Formula, Space group, Case, Functional, Work function [eV]
Rh₂PdIn₃Ge₄, I4/mmm, (112) slab, r²SCAN, 4.3
HfTi3, P63/mmc, (0001) surface, r²SCAN, 4.4
SrAg₂Sn₂, I4/mmm, (112) slab, r²SCAN, 4.1
TlBi, P2₁/m, (001) slab, r²SCAN, 3.6
C15 Laves phase BaPd2, Fd-3m, (111) surface, r²SCAN+rVV10, 2.3
Sr3Bi2O, Cmcm, (110) surface, r²SCAN+rVV10, 3.7
TiTaN₂, P6₃/mmc, (10-10) slab, GGA-PBEsol, 3.7
MgHg₂, I4/mmm, (110) slab, GGA-PBEsol, 4.0
V₂Mo₃H, I-4m2, (001) slab, GGA-PBEsol, 4.3
GdFeNi4, Cmmm, (041) surface, r²SCAN, 3.9
RuB (ruthenium monoboride), P-6m2, (11-20) slab, r²SCAN, 4.3
MnFeGe₂, P2₁, (10-1) slab, r²SCAN, 4.6
Pd₃Tl₂S₂, R-3m, (0001) slab, r²SCAN, 4.6
BiNi₂Te₃, P-3m1, "(0001) slab, spin-unpolarized", r²SCAN+rVV10, 4.4
FePd₄, I4/m, (001) slab, r²SCAN, 4.7
LiNbGa2, P4/mmm, (111) surface, GGA-PBEsol, 4.2
In3SbTe2, Immm, (010) surface, r²SCAN+rVV10, 4.3
BaCuGe, P6₃/mmc, (10-13) slab, GGA-PBEsol, 2.8
CsAlSb4, Pnma, (101) surface, r²SCAN+rVV10, 3.6
Ta2WRe, Cmmm, (111) surface, r²SCAN, 4.5
RhPdAl₂, Fm-3m, (110) slab, GGA-PBEsol, 4.9
Fe₂CoIr, Fm-3m, (331) slab, r²SCAN, 4.5
Rh₂Si, P-62m, (20-21) slab, r²SCAN, 4.7
Hf₃Se₄, P6₃/m, (11-20) slab, r²SCAN, 3.9
Nb₂Ni, I4/mcm, "(112) slab, spin-unpolarized", r²SCAN, 4.1
Pt3Zn2Ga, Pmmm, (100) surface, r²SCAN+rVV10, 4.6
AlV₂O₆, P4₂/mnm, (110) slab, r²SCAN, 6.2
Cu₂CdGeO₄, Pmn2₁, (010) slab, r²SCAN, 4.5
ordered Hf₀.₅Ti₀.₅N, P6₃/mmc, (10-12) slab, r²SCAN, 3.0
InSnBi, P6₃/mmc, (11-20) slab, r²SCAN+rVV10, 4.0
AgAu₂Ge₂Si₃P₆, I-42m, (100) slab, r²SCAN, 5.0
Sr21La6O26, I4/mmm, (001) surface, r²SCAN, 3.0